Zr2CSn MAX phase (P63/mmc), +0.8% uniaxial strain along [11-20] by PET-MAD-S 1.6 (machine-learned potential) -> atomic volume 18.2 A^3/atom
SnGeCO (P3m1) by MACE-MPA-0 (machine-learned potential) -> atomic volume 16.8 A^3/atom
ordered Sn0.125Si0.375Ge0.5 (Cm), -0.8% biaxial strain in the (001) plane by PBE -> atomic volume 23.4 A^3/atom
rock-salt calcium selenide by PW91 -> atomic volume 26.4 A^3/atom